Formula  Symmetry  System  Theory  Remark  Adsorption energy of CO in the RPA [eV]
rhombohedral TiCrC2  R-3m  (10-14) face, sites: 2  RPA, on RPBE's structures  -  -0.48
orthorhombic TiNb3C4  Cmmm  (201) face  RPA, on RPBE's structures  -  -0.49
tetragonal Ni6InTe2  I4mm  (001) face  RPA, on RPBE's structures  -  -0.99
NbRh3Al2  P-3m1  (11-20) surface, sites: 2  RPA, on RPBE's structures  -  -1.22
Ti3Rh2Cd3  P-62m  (10-10) surface  RPA, on RPBE's structures  -  -1.83
rhombohedral La2MgMnO6  R-3  (10-14) face, sites: 1  the study of adsorption in the RPA (on RPBE's orbitals and r2SCAN's structures)  -  -0.16
tetragonal NaSrHg  P4/nmm  (001) face, sites: 2  RPA, on RPBE's structures  relaxed again to an a axis 10% longer than its try's  -0.19
orthorhombic Sc3CoC4  Immm  (112) face  RPA, on RPBE's structures  -  -1.45